LAK on r²SCAN geometries gives a Ga atom (neighbours O at 1.86, 1.92, 1.95, 2.01 and 2.10 Å; nearest metal Ga at 3.01 Å; 4.83 Å from the defect) at an O vacancy holding one H (charge 0; as H on metal; the missing O was bonded to 1 In, 1 Ga and 2 Zn; nearest metals Zn at 1.7 Å, In at 2.1 Å, Ga at 2.3 Å, Zn at 2.4 Å and In at 3.4 Å) in amorphous InGaZnO$_4$ generated with a cooling rate of 270 K/ps (remark: a learned potential made the glass; it may ionize in a larger cell; this form is never the stable one in HSE06) a s-orbital spin population in the atom's PAW sphere of 0.004 electrons, a p-orbital spin population in the atom's PAW sphere of 0.002 electrons and a net spin of d character in the atom's projector augmented-wave sphere of 0.001 electrons.